Computed values

When VNi2Zn (#123) is calculated with MGGAC, the electronic density of states near the Fermi level (within about 0.4 eV) is 0.674 states/eV per atom. We ran Buckingham (force field) on a (010) slab of brookite (titania) (4.6 Å film) and found that its surface energy γ is 2.11 J/m². As measured, TiO2 (brookite, Pbca) has a mean surface energy of 1 J/m² (calorimetry).